Simulation summary

O on Se's site next to a vacancy of W in 2H-WSe2 (P63/mmc) (2H polytype, at the measured lattice, charge -1, Cs symmetry) was studied in HSE06 (remark: the ground state's spin is unsure), where its average O–W bond length over 2 bonds to the defect O equals 1.942 Å.